With r2SCAN, we obtain for H interstitial in amorphous In-Ga-Zn-O (In:Ga:Zn = 3:2:1) (+1 charge state, OH with O bonded to Zn (2.03 Å) and In×2 (2.23/2.24 Å), d(H···O) = 2.05 Å to the next O) (remark: a learned potential made the glass; this method's wavenumbers just missed their lab check) a harmonic ν(O-H) of 3659 cm^-1, a r(O–H) of 0.969 Å and a H Bader charge of 0.57 e.
Calculations on tetrakis(dimethylamido)zirconium adsorbed on Cu2O(100) with 5.6 bridging OH/nm² (model of native copper oxide) (slab cell with a surface area of 1.43 nm²) with transition-state theory on rev-vdW-DF2//r2SCAN+rVV10 (remark: not checked against measurements; includes a rearrangement of the surface) yield an Arrhenius Ea for molecular desorption at 250 °C of 1.06 eV, a lg(k_des/s⁻¹), molecular desorption, T = 150 °C of 10.6 and a lg(k_des/s⁻¹), molecular desorption, T = 250 °C of 13.0.
Calculations on the gas-phase dissociative ionization e⁻ + SnMeBr2 → SnBr2⁺ + CH3 + 2 e⁻ with ωB97M-V//ωB97X-D3(BJ) (remark: not checked against measurements) yield a thermochemical threshold at 0 K of 10.51 eV.
With binary-encounter-Bethe (BEB) theory on Hartree-Fock orbitals with an ωB97M-V threshold, we obtain for gaseous Sn(nBu)Cl3 (name: butyltrichlorotin) (remark: not checked against measurements) a total electron-impact ionization cross section Q_ion(100 eV) of 21.5 Å², a total electron-impact ionization cross section Q_ion(200 eV) of 16.8 Å², a total electron-impact ionization cross section Q_ion(500 eV) of 9.68 Å² and a total electron-impact ionization cross section Q_ion(1000 eV) of 5.82 Å².
With r2SCAN, we obtain for interstitial Ti in ordered In0.125Al0.875N (Cm) (ordered alloy) a Bader charge on Ti for defect charge state q = +4 of 1.96 e, a Bader charge on Ti for defect charge state q = +3 of 1.64 e, a Bader charge on Ti for defect charge state q = +2 of 1.28 e and a Bader charge on Ti for defect charge state q = +1 of 0.88 e.
With ωB97M-V/SMD//B3LYP-D4, we obtain for the aqueous cleavage of the Si-N bond of Si(NH2)2F-NHSiH3 (a cluster model of silicon nitride) by water (helped by NH4⁺) (plus 3 explicit H2O, etchant conc. 1 M, proceeding associatively) (remark: this method missed its lab check; the change with temperature is unreliable; ωB97M-V's Si-N barriers are far below those from measured etch rates) a Gibbs free energy barrier at 80 °C (largest rise from the reactants or any preceding minimum) of 58.0 kJ mol⁻¹ and a log10 of the per-bond transition state theory rate in s⁻¹ at 80 °C in 1 M etchant of 4.3.
Calculations on a substrate-free Hf0.5Zr0.5O2 film with a thickness of 2 cation layers, cut parallel to the (001) plane of the polar Pca21 crystal (polar along c, Hf and Zr ordered in alternate layers, after adsorption of 2 H2O on each face of the 26 Å² cell) with HSE06 on r2SCAN+rVV10 geometries (remark: not checked against measurements; it may have no barrier to the lower form; sensitive to the arrangement of H; only metastable; the k-mesh can miss a band edge) yield an electron affinity χ of the positively poled surface, referenced to the bulk conduction band minimum of 0.57 eV and an E_vac − E_CBM(bulk) at the negative polar face of 0.94 eV.
With r2SCAN, we obtain for interstitial Fe in ZnInGaO4 (R3m) a closest iron–oxygen distance, charge state +2 of 2.00 Å and a closest iron–oxygen distance, charge state +1 of 1.86 Å.
Calculations on O vacancy in the vicinity of the a-InGaZn4O7/a-Al2O3 interface (5.0 Å from interface 2 in a-InGaZn4O7, coordinated by 1 Ga, 3 In and 1 Zn) with HSE06 (remark: one site in one model; this method missed its lab check) yield a Fermi contact coupling of 115In at the atom carrying the most spin, charge state +1 of 4363.4 MHz.
Calculations on the transition state of the gas-phase silylation Al(CH3)3 + SiHCl3 → Al(SiCl3)(CH3)2 + CH4 (singlet path) with ωB97X-D3(BJ) yield a length of the breaking Al–C bond of 2.10 Å, a Mayer bond order for the Al-C bond being cleaved of 0.68, a length of the breaking H–Si bond of 1.82 Å, a Mayer bond order for the H-Si bond being cleaved of 0.42, a length of the developing aluminum–silicon bond of 2.65 Å and a Mayer bond order of the forming Al-Si bond of 0.33.
With r2SCAN, we obtain for Rh (Fm-3m) (pure shear stress on the (110) plane in the [001] direction) (remark: run without spin, though a magnetic state lies lower at the highest stress) an E_strain at shear strain γ = 1.4% of 1.7 meV atom⁻¹, an E_strain at shear strain γ = 3.5% of 10.3 meV atom⁻¹, an E_strain at shear strain γ = 7% of 40.9 meV atom⁻¹ and an E_strain at shear strain γ = 10.5% of 90.0 meV atom⁻¹.
With r2SCAN+rVV10//rev-vdW-DF2, we obtain for atomic Al on Ru(10-15) (remark: the same calculation in rev-vdW-DF2 missed its lab check) a formation energy relative to Al(s) of -1.97 eV.
Calculations on interstitial Ag in beta-Si3N4 (P63/m) (ground-state structure at each charge state q) with r2SCAN (remark: the supercell may bias an open shell's anisotropy; not checked against measurements) yield a dE_f/dε for biaxial strain in the (001) plane, tension positive, q = 0 of -182 meV/% and a ∂E_form/∂ε for [100] uniaxial loading with free lateral relaxation, tensile strain positive, charge 0 of -53 meV/%.
Calculations on the reaction Cu* + I* + HNMe2(g) → Cu(NMe2)* + HI(g) at a top Cu atom (originally bonded to 3 I) on CuI(110) (A = 1.52 nm² per surface cell) with ωB97M-V//r2SCAN+rVV10 (remark: not checked against measurements; includes a rearrangement of the surface) yield a ligand uptake energy (negative = exothermic) of 1.99 eV.
With HSE06 on r2SCAN geometries, we obtain for an O atom (bonded to 4 In; 3.02 Å from the defect) at an O vacancy holding one H (charge +1; as H on metal; the missing O was bonded to 3 In; nearest metals In at 2.1 Å, In at 2.3 Å, In at 3.1 Å, In at 3.7 Å and In at 3.9 Å) in In2O3 with an amorphous structure (remark: such values missed their lab check; a learned potential made the glass; includes a lasting rearrangement of the glass) an oxygen-17 quadrupolar coupling C_Q of 1.92 MHz.
Calculations on Si migration by the interstitial mechanism in CuAu-I ordered InGaAs2 (P-4m2) (an ordered alloy, path: the lowest for long-range travel within one plane, charge +2) with HSE06 (remark: a rival form or path lies close; not checked against measurements) yield a minimum eigenvalue of ΔPij = Pij(saddle) − ⟨Pij(ground state)⟩, averaged over orientations, P being the elastic dipole tensor (positive for expansion) of -3.7 eV, a ΔP2 (ΔP1 ≤ ΔP2 ≤ ΔP3), principal values of the saddle-point elastic dipole minus the orientation-averaged ground-state dipole, positive = expansive of -1.6 eV and a highest principal value of the activation elastic dipole tensor (saddle point minus orientation-averaged ground state, positive for expansion) of 12.1 eV.
With RPBE, we obtain for a Si dangling bond (backed by three Si) near the interface of Al2O3 on Si(001) (0.9 Å into the Si from interface 1, the upper (001) face of Si against Al2O3, total charge 0, reaction: Si• + HF → Si-F + H) (remark: one path at one site in one model; the released atom ends up bonded, not free; not checked against measurements) an energy of the final state with respect to the neutral dangling bond plus free HF of 0.36 eV and a reaction energy at infinite separation of reactants and products of 1.13 eV.
Calculations on an MFM capacitor at V = 0 (film: Pca21 ZrO2 (001), both electrodes: Rh (111)) (8 cation monolayers, single-domain state, abrupt contacts to face-centred cubic Rh strained onto the film, P defined relative to centrosymmetric cubic fluorite) with TASK on r2SCAN+rVV10 geometries (remark: not checked against measurements) yield an out-of-plane electric field Ez inside the film (negative if antiparallel to P) of 2.4 MV/cm.
With rev-vdW-DF2, we obtain for the band of the rock of CH3 bonded to Si (the lower in wavenumber of 2 such; one mode per cell) at the reacting site after the step O-H* + SiMe2(NMe2)2 → O-SiMe2(NMe2)* + HNMe2 on α-cristobalite SiO2(101) with 4.9 single silanols per nm² (1.6 nm² cell) (remark: not checked against measurements; the product may have lower forms) an IIR per cell (E ⊥ surface) of 1.2 km/mol.
With CCSD(T)//PBE0-D3(BJ), we obtain for the gas-phase reaction GaMe2(nBu) → GaMe2 + nBu (remark: not checked against measurements) a BDE at 298 K of 307.4 kJ mol⁻¹.
With harmonic transition-state theory on rev-vdW-DF2, we obtain for the reaction CH2C(C)CH2* → CH2C(C)CH* + H* on Al-terminated RuAl(100) (remark: this method missed its lab check on barriers) a log10(kf/s⁻¹) at 200 °C of -5.0, a log10(kf/s⁻¹) at 300 °C of -1.8, a log10(kf/s⁻¹) at 400 °C of 0.4 and a base-10 logarithm of the per-site reverse rate constant in s⁻¹ at 300 °C and unit coverages of 9.9.
Calculations on one H2 molecule in amorphous-phase MgSiO3 (in the bottleneck ring (2 Mg, 2 Si, 4 O) of one supercell, centered 1.8 Å from the nearest atom of the undistorted network, nearest contact 1.86 Å (H–Mg)) with r2SCAN+rVV10 (remark: a learned potential made the glass; a lower path may be missing) yield a jump distance of 3.4 Å, a max net atomic shift over the hop (glass atoms only) of 0.2 Å, an ETS − E(shallower site) for that single hop at coarser settings of 0.69 eV and an energy barrier for that single jump from its lower-energy side at coarser settings of 1.18 eV.
With harmonic transition-state theory on optB88-vdW//rev-vdW-DF2, we obtain for *AlBrI2 → *AlI2 + *Br on Al3Ta(110) (Al-terminated) (remark: the same calculation in rev-vdW-DF2 missed its lab check on barriers) a log10(kf/s⁻¹) at 200 °C of 8.8, a log10(kf/s⁻¹) at 300 °C of 9.4, a log10(kf/s⁻¹) at 400 °C of 9.9, a base-10 logarithm of the per-site reverse rate constant in s⁻¹ at 300 °C and unit coverages of 11.8 and a log10 of the reactive sticking coefficient at 300 °C of 0.0.
With optB88-vdW//rev-vdW-DF2, we obtain for WCl* + * → W* + Cl* on W(110), with * a surface site (remark: this method puts whole depositions too far uphill) an energy change of the surface reaction, each species adsorbed on its own of 0.03 eV.
Calculations on electron ionization of gaseous AsH2(SH) with neutral loss of AsH2 to leave SH⁺ and 2 free electrons with PBE0-D3(BJ)//ωB97X-D3(BJ) (remark: not checked against measurements) yield a thermochemical threshold at 0 K of 12.93 eV.
With HSE06, we obtain for O vacancy in the vicinity of the a-Al2O3/a-ZrO2 interface (4.1 Å from interface 2 in a-ZrO2, coordinated by 3 Zr) (remark: one site in one model; the glass itself may hold the carrier; not converged with the cell's size; a lower structure may be missing; this method missed its lab check; includes rebonding) a configuration coordinate displacement ΔQ for the +2/0 transition of 18.2 amu^½ Å.
With r2SCAN on HSE06 geometries, we obtain for a N substitutional on O adjacent to the O vacancy in wurtzite ZnO (P63mc) (charge +2, spin 1/2, about Cs symmetry, nucleus: O with 4 Zn at 1.96 to 2.00 Å, 3.17 Å from the atom with the most spin, mean of 2 alike) (remark: in a test radical the isotropic part was over 25% off the all-electron value) an isotropic ¹⁷O hyperfine constant A_iso of -12.9 MHz and an A_dip(¹⁷O) (A∥ = A_iso + 2A_dip) of -9.47 MHz.
With rev-vdW-DF2, we obtain for the reaction MoCp(CO)2(NO)* → Mo(CO)2(NO)* + (Cp)* on Mo(110) (remark: this method missed its lab check; it probably has a faster way to split; DFT didn't follow the whole path) a forward activation barrier from the adsorbed reactant of 2.74 eV and a TS energy vs. gas-phase reactant of -3.40 eV.
Calculations on the ligand-exchange channel of the gas-phase ScCl3 + SiH3N(CH3)2 reaction leading to Sc(N(CH3)2)Cl2 + SiH3Cl with CCSD(T)//ωB97X-D3(BJ) (remark: not checked against measurements) yield a ΔrH(298 K) of 39.0 kJ mol⁻¹.
Calculations on tricarbonyl(trimethylenemethane)ruthenium adsorbed on amorphous Si2N2O with surface coverages of 1.7 nm⁻² for NH2, 3.4 nm⁻² for OH and 3.4 nm⁻² for NH (at a gas pressure of 10 Pa, in a 1.18 nm² simulation cell) with transition-state theory on r2SCAN+rVV10 (remark: not checked against measurements; one patch of a glass that a learned potential made; the slab has a lower form) yield a log10 of the equilibrium fractional coverage by the intact molecule at 250 °C, ignoring reactions of -7.1.
With HSE06 on r2SCAN geometries, we obtain for a Ga atom (with a share of the trapped electrons; neighbours O at 1.90, 1.91 and 1.96 Å; nearest metal Ga at 2.49 Å; 1.59 Å from the defect) at an O vacancy holding one H (charge -1; as H on metal; the missing O was bonded to 3 Ga; nearest metals Ga at 1.6 Å, Ga at 1.6 Å, Ga at 2.1 Å, Ga at 3.3 Å and Ga at 3.4 Å) in Ga2O3 with an amorphous structure (remark: such values missed their lab check; a learned potential made the glass; metals trap two of the electrons, and in HSE06 such forms are almost never as stable as charge +1) a nuclear quadrupole coupling constant C_Q of ⁷¹Ga of -29.7 MHz and an asymmetry ηQ of the quadrupole coupling tensor of 0.21.
Calculations on rock-salt GaN co-doped with 33.3 at.% Ca and 16.7 at.% Ta (cation basis) (fully relaxed, single Ga24Ca16Ta8N48 SQS) with PBEsol (remark: the same calculation in r2SCAN+rVV10 missed its lab check) yield an energy difference from the wurtzite phase, E − E_wurtzite of 85.9 meV per formula unit.